DFT results

* SrTiF6 (Fm-3m): a learned potential height above the crystal of the lowest other structure that a search finds, as a learned potential alone relaxes both -18 meV per atom
* Li2NbH7 (I4/mmm): a learned potential height above the crystal of the lowest other structure that a search finds, as a learned potential alone relaxes both -78 meV per atom